Calculated properties

r2SCAN gives the lead manganese oxide PbMnO₄ in P2₁/c a net magnetic moment μ of 0.2 μB/atom. PBEsol predicts that the titanium vanadium oxide TiVO₄ in P2₁/m (-3% uniaxial strain along [010], other dimensions held) has a net magnetic moment μ of 0.2 μB/atom. PBE gives 2H-VTe2 in P63/mmc a net magnetic moment μ of 0.3 μB/atom. LDA predicts that RbMo2O6 in Fd-3m has a net magnetic moment μ of 0.1 μB/atom.